DFT results

Formula  Case  Theory  Remark  Quadrupole coupling C_Q of ⁶⁷Zn [MHz]
a-InGaZnO4 (low density, 5.24 g/cc)  Zn atom (bonded to 4 O; 3.57 Å from the defect) at an O vacancy holding one H (charge +1; as H on metal; the missing O was bonded to 2 Ga and 1 Zn; nearest metals Ga at 1.9 Å, Zn at 2.7 Å, Ga at 3.1 Å, Zn at 3.2 Å and Ga at 3.3 Å)  LAK on r2SCAN geometries  such values missed their lab check; a learned potential made the glass  23.8